* a Si vacancy near the interface of SiO2 on Si0.5Ge0.5(001) strained to Si, 7.9 Å into the Si0.5Ge0.5 from interface 1, at a site bonded to 2 Ge + 2 Si: HSE06 (remark: one site in one model; this method missed its lab check) thermodynamic charge-state transition energy (-1/-2) measured from the valence band top of amorphous SiO2 4.47 eV, E_CBM(a-SiO2) − ε(-1/-2) 3.00 eV
* hydroxylated MgO(111), with 13.1 bridging OH per nm², reaction O-H* + Si2Cl6 → O-Si(SiCl3)Cl2* + HCl (first ligand exchange; SiCl3 = trichlorosilyl), A_cell = 0.91 nm²: r²SCAN+rVV10 (remark: not checked against measurements) overall reaction energy ΔE (isolated reactants → isolated products) -1.20 eV, reaction energy ΔE from non-interacting reactants to adsorbed products, desorption not included -1.47 eV, desorption energy of the gas-phase product 0.27 eV
* 2H-WSe2 (space group P63/mmc), Cl–N defect pair (Cl_Se–N_Se), 2H polytype, at the measured lattice, charge 0, C3v symmetry, local vibrational mode: the 3rd highest of 3, mostly of atoms other than the defect's N and Cl, in a phonon gap: HSE06 (remark: its lab check passed, but had no case like this) harm. freq. 174 cm-1
* product complex of the gas-phase protolysis Pt(CH3)3Cp + HBr → Pt(CH3)3Br + CpH, singlet state: PW6B95-D3(BJ)//ωB97X-D3(BJ) (remark: not checked against measurements) relative enthalpy at 298 K (vs. separated reactants) -41.9 kJ mol⁻¹
* cubic Y2O3 (space group Ia-3), Al on Y's site next to Si on Y's site, charge +1, C1 symmetry, local vibrational mode: the 2nd highest of 5, mainly a stretch of O-Si: r2SCAN (remark: its lab check passed, but had no case like this) change in harmonic wavenumber when the defect's silicon-28 atom is replaced by silicon-30 -8.1 cm-1, harmonic wavenumber shift Δν for ¹⁸O-for-¹⁶O substitution at one oxygen atom 1.69 Å from the defect's silicon -25.7 cm-1
* α-cristobalite SiO2(101) with 4.9 single silanols per nm², intact adsorbed HNEt2, coverage 0.61 per nm²: r²SCAN on r²SCAN+rVV10 geometries (remark: at best metastable, as a reacted form is lower) change in vacuum level on adsorption (after minus before) -0.51 eV
* gaseous CrCp(CO)(NO)⁻, doublet, anion of: carbonyl(cyclopentadienyl)(nitrosyl)chromium: ωB97X-D3(BJ) Cr Hirshfeld charge 0.27 e, Hirshfeld charge of the cyclopentadienyl ligand -0.41 e, Hirshfeld charge of the carbonyl ligand -0.36 e, Hirshfeld charge on NO -0.49 e, unpaired spin population on chromium from Hirshfeld analysis 1.99, Hirshfeld spin population ρs(Cp) 0.10
* Al3Sc (space group Pm-3m), isolated 1.3 nm thick (110) slab, 9-atomic-layer slab, Al termination on both surfaces, ordered Cl overlayer adsorbed on the upper one at a coverage of 4.2 atoms/nm², 300 K, current ∥ [001], atomic-sphere projection: r2SCAN fraction of the ballistic conductance carried by layer 6 from the top (Al/Sc) 18.1 %, fraction of the ballistic conductance carried by layer 7 from the top (Al) 4.6 %, fraction of the ballistic conductance carried by layer 8 from the top (Al/Sc) 21.5 %, fraction of the ballistic conductance carried by layer 9 from the top (Al) 7.4 %
* alpha-Al2O3, Cl–Ge defect pair (Cl_O–Ge_Al), charge +1, spin 1/2, about C1 symmetry, nucleus: Cl with 3 Al at 2.12 to 2.25 Å and 1 Ge at 2.38 Å, part of the defect, 2.38 Å from the atom with the most spin: r²SCAN on HSE06 geometries (remark: this charge is never the stable one; the isotropic part lacks core polarization; in a test radical the isotropic part was over 25% off the all-electron value) ³⁵Cl isotropic hyperfine coupling constant 39.4 MHz, anisotropic HFCC b for ³⁵Cl (A∥ = a_iso + 2b) 9.94 MHz
* Si–O bond-breaking reaction of the SiO2 model cluster Si(OSiH3)2(OH)-OSiH3 with HF and H3PO4 in water, extra explicit H2O: 3, etchant: 1 mol/L, preassociated, mechanism: associative: ωB97M-V/SMD//B3LYP-D4 (remark: this method missed its lab check) relative Gibbs energy of intermediate 1 (adduct, 25 °C, separated reactants = 0) 41.0 kJ mol⁻¹
* HfO2/Si(001), O atom (bonded to 3 Hf at 2.00 to 2.12 Å; 2.6 Å from the defect's centre; 3.8 Å into the amorphous HfO2 from the interface) at an O vacancy (charge 0; 3.2 Å into the amorphous HfO2 from the interface) in a stack: HSE06 (remark: one small model of the interface) net charge on O from ground-state IAO population analysis -0.71 e
* clean Cu2O(111), Cl atom (in C3H7Cl2Si; bonded to Si, and to Cu of the surface) of reacted Si(nPr)Cl3 (split into C3H7Cl2Si (on Cu and O) and Cl (on Cu)), adsorbed at a surface density of 0.81 × 10¹⁴ per cm²: r²SCAN ΔSCF on r²SCAN+rVV10 geometries (remark: not checked against measurements; another termination may be more stable; the surface is metastable, as it has a lower form; includes a rearrangement of the slab; other products may be lower) shift in Cl 2p3/2 binding energy relative to Cl bonded to Si in Si(nPr)Cl3 gas -0.54 eV, initial-state part of the Cl 2p3/2 shift (relative to Cl bonded to Si in gaseous Si(nPr)Cl3) 1.43 eV, final-state (screening) part of the Cl 2p3/2 shift (relative to Cl bonded to Si in gaseous Si(nPr)Cl3) -1.97 eV
* aqueous oxidation of the Si-Si bond of SiF3-SiH2PH2 (a cluster model of phosphorus-doped silicon) by peracetic acid, 1 M etchant, +3 explicit H2O, multi-step oxidation: LC-ωPBE-D3(BJ)/SMD//B3LYP-D4 (remark: this method missed its lab check; the change with temperature is unreliable) base-10 logarithm of the per-bond Eyring rate in s⁻¹ at 80 °C and an etchant concentration of 1 mol L⁻¹ 1.3
* Mo solute at the fcc Rh Σ3 (111)[1-10] STGB (coherent twin), taking the place of rhodium atoms, 5.33 solute atoms per square nanometre: r²SCAN + Landauer transport (remark: this method missed its lab check on pure metals' clean boundaries; may not be converged) added area-specific resistance vs. the undoped boundary 0.238 fΩ m², resistance-area product 0.311 fΩ m², average probability of electron reflection 40.8 %, area-normalised Landauer conductance, G/A 1.311 ×10¹⁵ S/m²
* wurtzite-phase CdS (P6_3mc) with an Br concentration of 2.8×10²⁰ cm⁻³ (1.39% of the S sites), periodically repeated neutral impurity, at the pure host's r2SCAN+rVV10 lattice constants, SOC not included: TASK on r²SCAN geometries (remark: the same calculation in HSE06 missed its lab check) Fermi energy EF above the valence-band maximum (VBM) 3.325 eV, increase in the optical gap ΔEg,opt 0.632 eV, m*_opt (electrons) 0.332 mₑ, plasma energy Ep without background dielectric screening 1.07 eV
* GaN, Ga-site Ir (Ir_Ga), charge 0, spin 1, about Cs symmetry, nucleus: Ga with 4 N at 1.93 to 1.96 Å, 3.2 Å from the atom with the most spin: HSE06 (remark: the isotropic part lacks core polarization) ⁶⁹Ga A-tensor eigenvalue of least magnitude -11.3 MHz, ⁶⁹Ga principal hyperfine coupling constant (second largest in magnitude) -13.0 MHz, gallium-69 hyperfine parameter along the principal axis of strongest coupling -13.2 MHz